DFT results

Compound & Symmetry & System & Functional & Remark & Isotropic ³⁵Cl hyperfine coupling a [MHz] & Axial ³⁵Cl hyperfine coupling b (A∥ = a + 2b) [MHz] \\
\hline
4H-SiC & P63mc & Cl on C's site next to Ti on Si's site, 4H polytype, charge 0, spin 1/2, on the quasi-cubic site of C and the quasi-cubic site of Si, about Cs symmetry, nucleus: Cl with 2 Si at 2.22 to 2.24 Å and 1 Ti at 2.41 Å, part of the defect, 2.41 Å from the atom with the most spin & DD-PBE0 on HSE06 geometries & the ground state is unsure; the isotropic part lacks core polarization & -4.59 & -0.63 \\
monoclinic ZrO2 & P2_1/c & substitutional chlorine on the oxygen site complexed with substitutional strontium on the zirconium site, charge -2, spin 1/2, on the O site with 3 Zr at a mean 2.09 Å, about C1 symmetry, nucleus: Cl with 2 Zr at 2.45 to 2.49 Å, 2 O at 2.60 to 2.68 Å and 1 Sr at 2.74 Å, part of the defect, 2.49 Å from the atom with the most spin & HSE06 & the isotropic part lacks core polarization; in a test radical the isotropic part was over 25% off the all-electron value & -2.31 & 0.40 \\
sapphire (Al2O3) & - & substitutional chlorine on the oxygen site complexed with substitutional silicon on the aluminum site, charge +1, spin 1/2, about C1 symmetry, nucleus: Cl with 3 Al at 2.12 to 2.23 Å and 1 Si at 2.38 Å, part of the defect, 2.38 Å from the atom with the most spin & PBEsol on HSE06 geometries & this charge is never the stable one; the isotropic part lacks core polarization; in a test radical the isotropic part was over 25% off the all-electron value & 65.9 & 10.7 \\
C-type Y2O3 & - & substitutional chlorine on the oxygen site, charge -1, spin 1, about C1 symmetry, nucleus: Cl with 4 Y at 2.54 to 2.75 Å and 2 O at 2.90 Å, part of the defect, 2.66 Å from the atom with the most spin & HSE06 & the isotropic part lacks core polarization; in a test radical the isotropic part was over 25% off the all-electron value & 6.26 & 0.36 \\